[DFT (PBEsol)] Mg2Si [Fm-3m], +2% biaxial strain in the (110) plane: strain energy Es = 6.631 meV/atom, ⟨σ∥⟩ (tension positive) = 2.420 GPa
[DFT-LDA] Hg3Ag [Cmmm] (remark: doubtful: it relaxed to a cell whose proportions differ from the given one's by over 8%): Voigt–Reuss–Hill shear modulus = 32.84 GPa, E_Hill = 91.99 GPa, ν (Hill average) = 0.401, isotropic aggregate VP = 3.498 km s⁻¹, polycrystalline transverse sound velocity = 1.423 km s⁻¹, ΘD (elastic) = 182.5 K
[r2SCAN meta-GGA] La4Pd3O8 [I4/mmm], (001)-plane biaxial strain: -0.8%: DOS near EF (about ±0.4 eV) = 0.147 states/eV per atom, strain energy Es = 2.511 meV/atom, ⟨σ∥⟩ (tension positive) = -3.453 GPa
[DFT (PBEsol)] In3Al2N4As [R3m]: lowest zone-center optical phonon frequency (negative if imaginary) = 43.26 1/cm
[vdW-DF3-opt2] WMoSn [I4/mmm], -0.5% biaxial strain in the (001) plane: DOS near EF (about ±0.2 eV) = 0.344 states/eV per atom
[DD-r2SCANH] Cs3RbAu2P2 [Pm]: calculated Eg^dir = 1.812 eV
[r2SCAN meta-GGA] Ta2MoO8 [Cmm2] (remark: doubtful): average electron effective mass = 2.88 m_e
[DFT (PBEsol)] VTa2W3 [P4/mmm], on the lattice of TiTa2W3: DOS near EF (about ±0.2 eV) = 0.815 states/eV per atom, unscreened plasma energy averaged over polarisation directions = 7.415 eV, free-carrier plasma energy in the ab plane = 7.619 eV, free-carrier plasma energy in the c direction = 6.991 eV, bulk resistivity × MFP, directional mean = 6.527 10⁻¹⁶ Ω m², in-plane ρλ product = 6.138 10⁻¹⁶ Ω m²